{"compound": "Rb2NaBiBr6", "space_group": "Fm-3m", "method": "DFT-HSE06", "calculated energy band gap [eV]": 3.88}
{"compound": "CsSrBr2Cl", "space_group": "Cmcm", "method": "G0W0 with spin-orbit coupling", "calculated energy band gap [eV]": 7.52}
{"compound": "Ba2SrPuO6", "space_group": "P21/c", "method": "DFT-r2SCAN", "calculated energy band gap [eV]": 0.91}
{"compound": "MnV3(OH)12", "space_group": "P1", "method": "r²SCAN+U+rVV10", "calculated energy band gap [eV]": 0.94}
{"compound": "Cs2KLaCl6", "space_group": "R-3", "method": "r²SCAN0", "calculated energy band gap [eV]": 7.67}
{"compound": "CoMoTeO6", "space_group": "P21212", "method": "r²SCAN+U+rVV10", "calculated energy band gap [eV]": 2.71}
{"compound": "In4IBr3", "space_group": "Pmm2", "method": "HSEsol", "calculated energy band gap [eV]": 1.22}
{"compound": "RbAlSi", "space_group": "P4/nmm", "method": "r²SCAN+rVV10", "calculated energy band gap [eV]": 0.00}
{"compound": "Ni12Fe11TiO32", "space_group": "R32", "method": "r²SCAN+U", "calculated energy band gap [eV]": 0.17}
{"compound": "Sr2LuF7", "space_group": "I4mm", "method": "G0W0 with spin-orbit coupling", "calculated energy band gap [eV]": 9.89}
{"compound": "LaSbSe", "space_group": "Pnma", "method": "DFT-HSE06", "calculated energy band gap [eV]": 0.55}
{"compound": "Tl2PtS2", "space_group": "Immm", "method": "DFT-r2SCAN", "calculated energy band gap [eV]": 0.00}
{"compound": "Cs2Sn2O3", "space_group": "R-3m", "system": "start: HSE06", "method": "GW (G0W0@HSE06)", "calculated energy band gap [eV]": 2.54}
{"compound": "K4Te2(CO3)", "space_group": "Pmmn", "method": "DFT-HSE06", "calculated energy band gap [eV]": 1.90}
{"compound": "HfBe2", "space_group": "P63/mmc", "system": "no spin", "method": "DFT-r2SCAN", "calculated energy band gap [eV]": 0.00}
{"compound": "KMo2F7", "space_group": "Fm-3m", "method": "DFT-HSE06", "calculated energy band gap [eV]": 3.16}
{"compound": "RbAg2Cl3", "space_group": "Immm", "method": "DFT-HSE06", "calculated energy band gap [eV]": 2.94}
{"compound": "cesium lead bromide", "space_group": "Cmcm", "method": "DFT-r2SCAN", "calculated energy band gap [eV]": 3.16}
{"compound": "Rb2LuYO4", "space_group": "P-3m1", "method": "HSE06 with spin-orbit coupling", "calculated energy band gap [eV]": 5.13}
{"compound": "B2O3", "space_group": "P32", "experiment": "B2O3 (α, hexagonal, P3121): band gap 9.0 eV", "method": "an optimally tuned hybrid", "calculated energy band gap [eV]": 12.82}
{"compound": "Ca2LaRuO6", "space_group": "P21", "method": "DFT-r2SCAN", "calculated energy band gap [eV]": 1.41}
{"compound": "zinc-blende beryllium polonide", "space_group": "F-43m", "method": "DFT-HSE06", "calculated energy band gap [eV]": 2.21}
{"compound": "LaZrAs", "space_group": "I4/mmm", "method": "DFT-r2SCAN", "calculated energy band gap [eV]": 0.00}
{"compound": "La2Fe17", "space_group": "R-3m", "method": "DFT-r2SCAN", "calculated energy band gap [eV]": 0.00}
{"compound": "Ba3Er4O9", "space_group": "R3", "method": "DFT-HSE06", "remark": "4f levels left out", "calculated energy band gap [eV]": 5.14}
{"compound": "Ca2GeSiN4", "space_group": "I-4", "method": "r²SCANh", "calculated energy band gap [eV]": 5.08}
{"compound": "Fr2TaOF5", "space_group": "Cm", "method": "DFT-HSE06", "calculated energy band gap [eV]": 6.77}
{"compound": "Ba2PdUO6", "space_group": "I4/m", "method": "DD-r²SCANH with spin-orbit coupling", "calculated energy band gap [eV]": 2.69}
{"compound": "(H3O)2NaAl3F12", "space_group": "P63/mmc", "method": "GW (G0W0@r²SCAN)", "calculated energy band gap [eV]": 12.76}
{"compound": "Ti2NH", "space_group": "I41/amd", "method": "DFT-r2SCAN", "calculated energy band gap [eV]": 0.00}
{"compound": "Pt2CuAl", "space_group": "Pmmn", "method": "DFT-r2SCAN", "calculated energy band gap [eV]": 0.00}
{"compound": "La2Co3I", "space_group": "P-3m1", "method": "DFT-r2SCAN", "calculated energy band gap [eV]": 0.00}